Task: estimate the r²SCAN result for LiRhP in P4/nmm, tetragonal.
Answer: PDOS(EF) of rhodium 4d orbitals per eV per atom of Rh 1.08 and PDOS(EF) of phosphorus 3p orbitals per eV per atom of P 0.67

Task: estimate the r²SCAN result for Heusler Co₂FeSn in Fm-3m, cubic.
Answer: PDOS(EF) of cobalt 3d orbitals per eV per atom of Co 0.097, PDOS(EF) of iron 3d orbitals per eV per atom of Fe 0.044, PDOS(EF) of tin 5s orbitals per eV per atom of Sn 0.029 and PDOS(EF) of tin 5p orbitals per eV per atom of Sn 0.20

Task: estimate the r²SCAN+U result for BiCu₂O₄ in Fddd, orthorhombic.
Answer: PDOS(EF) of bismuth 6s orbitals per eV per atom of Bi 0.28, PDOS(EF) of bismuth 6p orbitals per eV per atom of Bi 0.015, PDOS(EF) of copper 3d orbitals per eV per atom of Cu 0.12 and PDOS(EF) of oxygen 2p orbitals per eV per atom of O 0.33

Q: What does r²SCAN give for RhTi₄S₈ in C2/m, monoclinic?
A: The PDOS(EF) of rhodium 4d orbitals per eV per atom of Rh is 1.11, the PDOS(EF) of titanium 3d orbitals per eV per atom of Ti is 0.87 and the PDOS(EF) of sulfur 3p orbitals per eV per atom of S is 0.13.

Q: What does r²SCAN give for CaEu2SbO6 in P21/c?
A: The PDOS(EF) of calcium 3d orbitals per eV per atom of Ca is 0.010, the PDOS(EF) of europium 5d orbitals per eV per atom of Eu is 0.016, the PDOS(EF) of europium 4f orbitals per eV per atom of Eu is 5.00, the PDOS(EF) of antimony 5s orbitals per eV per atom of Sb is 0.002, the PDOS(EF) of antimony 5p orbitals per eV per atom of Sb is 0.004 and the PDOS(EF) of oxygen 2p orbitals per eV per atom of O is 0.051.

Q: What does r²SCAN give for Heusler Ir2MnAl in Fm-3m?
A: The PDOS(EF) of iridium 5d orbitals per eV per atom of Ir is 0.57, the PDOS(EF) of manganese 3d orbitals per eV per atom of Mn is 0.38 and the PDOS(EF) of aluminum 3p orbitals per eV per atom of Al is 0.11.

Task: estimate the r²SCAN+rVV10 result for KCd₄Sb₃ in R-3m, rhombohedral.
Answer: PDOS(EF) of cadmium 4d orbitals per eV per atom of Cd 0.002, PDOS(EF) of antimony 5s orbitals per eV per atom of Sb 0.001 and PDOS(EF) of antimony 5p orbitals per eV per atom of Sb 0.065

Task: estimate the r²SCAN result for Pd₁₁In₅ in P2/m, monoclinic.
Answer: PDOS(EF) of palladium 4d orbitals per eV per atom of Pd 0.16, PDOS(EF) of indium 5s orbitals per eV per atom of In 0.10 and PDOS(EF) of indium 5p orbitals per eV per atom of In 0.17

Task: estimate the r²SCAN result for La6RhAg2C in P21/c.
Answer: PDOS(EF) of lanthanum 5d orbitals per eV per atom of La 1.17, PDOS(EF) of lanthanum 4f orbitals per eV per atom of La 0.099, PDOS(EF) of rhodium 4d orbitals per eV per atom of Rh 0.20, PDOS(EF) of silver 4d orbitals per eV per atom of Ag 0.054 and PDOS(EF) of carbon 2p orbitals per eV per atom of C 0.21

Task: estimate the r²SCAN result for ScCoGe in P4/nmm, tetragonal.
Answer: PDOS(EF) of scandium 3d orbitals per eV per atom of Sc 0.50, PDOS(EF) of cobalt 3d orbitals per eV per atom of Co 0.26, PDOS(EF) of germanium 4s orbitals per eV per atom of Ge 0.008 and PDOS(EF) of germanium 4p orbitals per eV per atom of Ge 0.19

Task: estimate the r²SCAN result for Ca₈Rh₂Au in Cm, monoclinic.
Answer: PDOS(EF) of calcium 3d orbitals per eV per atom of Ca 0.38, PDOS(EF) of rhodium 4d orbitals per eV per atom of Rh 0.19 and PDOS(EF) of gold 5d orbitals per eV per atom of Au 0.035

Task: estimate the r²SCAN result for NbIrZn in P-62m.
Answer: PDOS(EF) of niobium 4d orbitals per eV per atom of Nb 1.16, PDOS(EF) of iridium 5d orbitals per eV per atom of Ir 0.48 and PDOS(EF) of zinc 3d orbitals per eV per atom of Zn 0.022